Computed values

According to HSE06+D3(BJ), La2SOTe (I-4m2, tetragonal) (remark: doubtful: it includes the strain energy of another functional's geometry) has a formation energy referenced to the I4/mmm phases of La2O2Te and La2S2Te of 297.5 meV atom⁻¹.